Computed values

B4 zinc oxide, silver-sodium pair (Ag_Zn–Na_Zn), charge -1, spin 1/2, about Cs symmetry, nucleus: Zn with 4 O at 1.92 to 1.98 Å, 3.11 Å from the atom with the most spin, mean of 2 alike
functional: PBEsol on HSE06 geometries
remark: sensitive to the k-mesh
eQV_zz/h (⁶⁷Zn): -10.9 MHz
Voronoi spin population of the atom: 0.008 electrons